First-principles data

[PBEsol on r2SCAN+rVV10 geometries] S on the N site at the 180° domain boundary on the (10-10) plane in wurtzite AlN, IDB* (zigzag) domain wall, total defect charge q = +1, one per 93 Å² of wall area (remark: not checked against measurements; a deeper place may be missing; uncorrected for its images' field, which can attract the wall): defect binding energy at the domain wall, where positive values favor binding = 0.071 eV
[r2SCAN+rVV10] Si(110), with one H on each top Si atom, etch step (*Si)(*SiH)SiCl2 + HCl(g) → (*Si)SiCl3 + *SiH2 (HCl breaking the Si-Si chain bond; once the site has reacted with 1 HCl), 1.25 nm² cell: outward dipole moment of the cell at the TS relative to the unreacted surface = -0.37 e Å, charge q on the reacting Cl at the TS geometry by Hirshfeld partitioning = -0.21 e, charge q on the reacting H at the TS geometry by Hirshfeld partitioning = -0.03 e, Δμz per cell (surface with adsorbed products − initial surface, z pointing out of the surface) = -0.17 e Å
[scalar-relativistic r2SCAN] an isolated pair of neutral He and Ni atoms, lowest electronic state found, classical scattering by the repulsive part of the potential, by centre-of-mass energy (remark: not checked against measurements): momentum transfer cross-section σmt at a collision energy of 100 eV = 1.11 Å², momentum transfer cross-section σmt at a collision energy of 300 eV = 0.546 Å², momentum transfer cross-section σmt at a collision energy of 1000 eV = 0.222 Å², momentum transfer cross-section σmt at a collision energy of 3000 eV = 0.0792 Å²
[r2SCAN+rVV10] bare (100) face of TiN, reaction C5H7O2* + H2O → Hacac + OH* at a full inhibitor layer of acetylacetone (enol) (bound by Hacac → C5H7O2* + ½ H2; 3.4 per nm²), cell footprint 1.78 nm² (remark: this method missed its lab check on layers' densities and losses): reaction energy from the separated reactants to the adsorbed products = -0.40 eV, ΔE_rxn (separated reactants → separated products) = 0.96 eV, ΔE_des (gaseous product) = 1.36 eV
[ωB97M-V/SMD//B3LYP-D4 with no outer waters] reaction [Au(NH3)3(H2O)]³⁺ + NH3 ⇌ [Au(NH3)4]³⁺ + H2O in aqueous solution (remark: this method missed its lab check; the method's mean absolute error on like measurements is 8.1 log units): log10 of the stability constant at 25 °C = 16.0, standard Gibbs free energy of reaction at 25 °C = -91.5 kJ mol⁻¹
[r2SCAN+rVV10] one Au atom on free-standing pristine monolayer MoS2 in the 1H phase, under 6% biaxial tension, where the adatom comes to rest: QB(Au) = 0.13 e, shortest Au–S interatomic distance = 2.24 Å
[HSE06] alpha-quartz silica (P3221, trigonal), V_{O}–C_{Si} complex, charge -1, spin 1/2, about C1 symmetry, nucleus: O with 2 Si at 1.62 to 1.65 Å, 3.08 Å from the atom with the most spin: oxygen-17 hyperfine interaction tensor eigenvalue closest to zero = -6.97 MHz, ¹⁷O principal hyperfine coupling constant (middle by magnitude) = -7.17 MHz, ¹⁷O A-tensor eigenvalue of largest magnitude = -9.96 MHz, core spin-polarisation contribution to A_iso(¹⁷O) = 0.44 MHz
[r2SCAN on r2SCAN+rVV10 geometries] free-standing (-111) slab of monoclinic (P21/c) Hf0.5Zr0.5O2 with 8 cation layers, cations ordered in alternating Hf and Zr planes, 4 H2O per surface, in-plane cell area 44 Å² (remark: not checked against measurements): relative energy (references: bulk monoclinic P21/c and free H2O, 0 K) = -73.1 meV per cation
[transition-state theory on r2SCAN+rVV10] clean Ru(0001), reaction Hf(NEtMe)4 → C12H31HfN4* + H* (by C-H scission; Hf(NEtMe)4 = tetrakis(ethylmethylamido)hafnium) at a full inhibitor layer of ethanol (bound by EtOH → C2H5O* + ½ H2; 5.7 per nm²), at a gas pressure of 10 Pa, in a 1.57 nm² simulation cell (remark: not checked against measurements; an unconfirmed saddle; the inhibitors move aside, over an unknown barrier; with estimated vibrations): Arrhenius activation energy of the surface reaction starting from the adsorbed state at 250 °C = 1.56 eV, log10 of the pre-exponential factor for the reaction from the adsorbed state in s⁻¹ at 250 °C = 9.7, log10 of the rate constant from the adsorbed state in s⁻¹ at 250 °C = -5.2, log10 of the reaction probability at 250 °C = -19.9
[LAK on r2SCAN geometries] amorphous ternary oxide containing indium and gallium in a mole ratio of 2 to 1, Ga atom (bonded to 5 O; to 4 O without the defect; 3.68 Å from the defect) at an O vacancy holding one H (charge +1; as H on metal; the missing O was bonded to 3 In and 1 Ga; nearest metals In at 2.1 Å, Ga at 2.1 Å, In at 2.4 Å, In at 2.6 Å and In at 3.3 Å) (remark: such values missed their lab check; a learned potential made the glass; the sign means little, as η is near 1): C_Q (e²qQ/h) of ⁷¹Ga = -23.4 MHz
[r2SCAN] Pd/Si-terminated Fe2P-type Pd2Si(0001) with one adsorbed N atom per cell, cut with its top layer 1.75 Å above the next (Pd/Si) layer, termination variant 1, 145 Å² surface cell: d(Pd–N), mean over bonds between added atoms and substrate = 2.32 Å, d(Si–N), mean over bonds between added atoms and substrate = 1.75 Å
[B2GP-PLYP-D3(BJ)//ωB97X-D3(BJ)] the gas-phase dissociation SnClBr3 → SnBr3 + Cl (remark: not checked against measurements): bond dissociation energy D_0 = 3.41 eV
[PBEsol] rutile TiO2 with 1 Mg for Ti and 2 Sb for Ti in 8 formula units, lowest arrangement found, stress-free, space group Imm2, the ideal rutile cell's axes a ≤ b (remark: the same calculation in r2SCAN+rVV10 missed its lab check; the cell is polar, so this may be a frozen ferroelectric's response; its symmetry isn't settled; undoped rutile TiO2 comes out much too soft): soft TO mode frequency for E ∥ a = -4 cm^-1, soft-mode frequency ωs in the b direction = -4 cm^-1, soft phonon frequency for polarization along c = 157 cm^-1, fraction of the a-axis ionic permittivity due to the soft mode = 0.99, Δε_soft/ε_ion along b = 0.99, fraction of the c-axis ionic permittivity due to the soft mode = 0.16
[scalar-relativistic LDA] single gas-phase pair of neutral Fe and Ir atoms, lowest state found, referenced to the free atoms (remark: not checked against measurements): potential energy of interaction with the atoms 0.7 Å apart = 712.8 eV, potential energy of interaction with the atoms 0.8 Å apart = 398.1 eV, potential energy of interaction with the atoms 0.9 Å apart = 228.9 eV
[HSE06] 4H-SiC (P63mc), Mo on Si's site, on the quasi-cubic site of Si, net spin 1 μB at charge +1 and 2 μB at charge 0 (remark: such energies were too low in their lab check): photon energy of vertical emission on electron capture at charge +1, if radiative = 1.61 eV, vertical photoionization energy for electron emission from charge state 0 = 2.28 eV, vertical PL energy, valence band hole captured by the defect at q = 0 = 0.86 eV, Franck-Condon photoionization energy for hole release from charge +1 = 1.53 eV
[HSE06] a-InGaZnO (In:Ga:Zn = 1:4:1), O vacancy holding one H (charge 0; as H on metal; the missing O was bonded to 2 Ga and 1 Zn; nearest metals Ga at 1.7 Å, Ga at 2.0 Å, Zn at 2.2 Å, Ga at 3.3 Å and Ga at 3.3 Å) (remark: not checked against measurements; a learned potential made the glass; it may ionize in a larger cell): energy above the average of the two neighbouring charge states (positive values indicate a form that is never stable) = 0.86 eV
[r2SCAN-D4//ωB97X-D3(BJ)] the gas-phase dissociative ionization e⁻ + Mo(MeCp)(CO)2(NO) → Mo(CO)2(NO)⁺ + MeCp + 2 e⁻ (remark: not checked against measurements): 0 K thermochemical limit for the reaction = 11.67 eV
[rev-vdW-DF2//r2SCAN+rVV10] H-covered (0001) surface of InN, reaction GaCl(g) → GaCl* (adsorption of a growth species), three out of four top-layer atoms carry H, 1.30 nm² simulation cell (remark: not checked against measurements): ΔE_ads (negative when energetically favorable) = -1.11 eV
[HSE06 on r2SCAN geometries] amorphous ternary oxide containing gallium and zinc in a mole ratio of 2 to 1, O atom (bonded to 3 Ga; to 3 Ga and 1 Zn without the defect; 3.35 Å from the defect) at an O vacancy (charge +2; the missing O was bonded to 2 Ga and 1 Zn; nearest metals Zn at 2.6 Å, Ga at 2.9 Å, Ga at 3.0 Å, Ga at 3.1 Å and Ga at 3.2 Å) (remark: such values missed their lab check; a learned potential made the glass): C_Q(¹⁷O) = 4.47 MHz
[HISS] interstitial F in amorphous In-Ga oxide (In:Ga = 1:5), at a site where it rests at charge -1 as a fluoride ion, with F bonded to Ga at 1.93 Å, Ga at 1.99 Å, Fermi level at the conduction band minimum, against ½F2 (remark: a learned potential made the glass; not checked against measurements; one site in one model): E_f (q = -1) = -4.11 eV
[r2SCAN] rhodium (Fm-3m, cubic), Si substituting for Rh at the (111) coherent twin boundary: Bader charge on Si at the site closest to the fault plane = 0.65 e, nearest-neighbour distance of Si at the site closest to the fault plane = 2.658 Å, Bader charge of Si far from the fault = 0.66 e, shortest interatomic distance to Si at a site far from the fault = 2.654 Å, defect relaxation volume away from the fault, in the bulk-like region = -1.8 Å3
[HISS] a Ge dangling bond (backed by two Si and one Ge) near the interface of SiO2 on relaxed Si0.25Ge0.75(001), 1.4 Å into the Si0.25Ge0.75 from interface 1, total charge 0, reaction: Ge• + H2O → Ge-OH + H (remark: one path at one site in one model; the released atom ends up bonded, not free; not checked against measurements): forward activation energy = 1.69 eV, reverse activation energy = 1.11 eV, reaction energy (negative = exothermic) = 0.58 eV
[HSE06] HfNi4P2 (P42/mnm), r2SCAN structure: (ρ₀λ)_a, constant mean free path = 11.6 ×10⁻¹⁶ Ω m², ρ₀λ product along c (constant mean free path approximation) = 11.9 ×10⁻¹⁶ Ω m², ρ×λ figure of merit (constant mean free path, from the isotropic average of the conductivity tensor) = 11.7 ×10⁻¹⁶ Ω m²
[r2SCAN] amorphous InGaZnO4, In atom (with a share of the trapped electrons; neighbours O at 2.11, 2.15, 2.18, 2.35 and 2.38 Å; nearest metal Zn at 2.71 Å; 1.97 Å from the defect) at an O vacancy (charge 0; the missing O was bonded to 3 In and 1 Zn; nearest metals Zn at 1.6 Å, In at 2.0 Å, In at 2.3 Å, In at 2.5 Å and Zn at 3.0 Å) (remark: such values missed their lab check, which had only other elements; a learned potential made the glass): ¹¹⁵In NMR quadrupolar coupling parameter C_Q = -148 MHz, quadrupolar asymmetry = 0.46